Relaxed structures from a DFT study of the gas-phase addition MoO2(acac)2 + SiH4 → Mo(SiH3O)(acac)2(OH); acac: acetylacetonate

They can include metastable forms and fragments. Learned potentials proposed many of the starting structures.

A free molecule (10 C, 18 H, 1 Mo, 6 O and 1 Si atoms, triplet), relaxed in ωB97X-D3(BJ):
36
pbc="F F F"
Mo 0.147 0.969 -0.619
C -0.74 -3.327 -0.383
H 0.236 -3.647 -0.78
H -0.702 -3.447 0.711
H -1.532 -3.964 -0.798
C -0.935 -1.867 -0.707
O -0.048 -1.089 -0.227
C -2.04 -1.472 -1.482
H -2.716 -2.258 -1.817
C -2.372 -0.152 -1.836
C -3.626 0.111 -2.631
H -4.261 0.817 -2.074
H -4.192 -0.805 -2.842
H -3.348 0.597 -3.579
O -1.701 0.89 -1.539
C 3.62 0.887 2.019
H 4.121 1.778 1.61
H 3.76 0.852 3.107
H 4.091 0.007 1.556
C 2.168 0.924 1.622
O 1.958 0.957 0.367
C 1.17 0.924 2.615
H 1.501 0.903 3.653
C -0.214 0.961 2.385
C -1.163 0.983 3.556
H -0.644 0.957 4.522
H -1.78 1.893 3.494
H -1.844 0.121 3.478
O -0.781 0.98 1.241
O 0.147 2.855 -0.674
H -0.641 3.261 -1.061
O 0.991 0.456 -2.249
Si 2.49 -0.12 -2.569
H 3.539 0.91 -2.346
H 2.798 -1.308 -1.725
H 2.539 -0.54 -3.996

A free molecule (10 C, 18 H, 1 Mo, 6 O and 1 Si atoms, singlet), relaxed in ωB97X-D3(BJ):
36
pbc="F F F"
Mo -0.541 1.177 0.45
C -4.144 -0.572 -1.268
H -4.61 -0.858 -0.313
H -4.611 0.37 -1.592
H -4.334 -1.351 -2.017
C -2.672 -0.332 -1.041
O -2.41 0.553 -0.16
C -1.731 -1.065 -1.786
H -2.128 -1.775 -2.511
C -0.329 -0.97 -1.697
C 0.528 -1.817 -2.603
H 1.108 -1.146 -3.256
H -0.059 -2.508 -3.221
H 1.248 -2.381 -1.991
O 0.318 -0.207 -0.909
C 3.546 1.473 1.924
H 3.461 2.415 2.487
H 4.221 0.788 2.454
H 3.967 1.72 0.937
C 2.168 0.896 1.731
O 1.356 1.645 1.103
C 1.863 -0.381 2.248
H 2.657 -0.908 2.776
C 0.612 -1.004 2.18
C 0.404 -2.344 2.836
H 1.312 -2.72 3.325
H -0.404 -2.255 3.578
H 0.069 -3.064 2.074
O -0.428 -0.531 1.6
O -1.297 2.167 1.866
H -2.257 2.09 1.959
O -0.435 2.366 -1.025
Si 0.64 2.577 -2.237
H 0.373 1.612 -3.341
H 0.493 3.954 -2.778
H 2.045 2.386 -1.784
